Calculated properties

With RPBE, we obtain for hcp Ru asymmetric 64° GB (8 -9 1 12)/(3 2 -5 -18) with interstitial O (rank 151 among 159 sites, lowest MLIP energy first, solute density 0.8 nm⁻²) (remark: not checked against measurements) an impurity segregation energy from the most stable site in the ruthenium bulk (negative if the impurity is bound) of 0.35 eV.